{"formula": "trigonal Ba₂Au₆Ge", "sg": "P3̄m1", "xc": "r2SCAN", "mean Ba Bader volume [Å³]": 23.8, "mean Au Bader volume [Å³]": 24.2, "mean Ge Bader volume [Å³]": 18.5}
{"formula": "tetragonal YPd₂Sb₂", "sg": "P4/nmm", "xc": "r2SCAN", "width of the hyperbolic region [eV]": 0.00, "mean imaginary part of the interband dielectric function from 800 to 2500 nm": 31}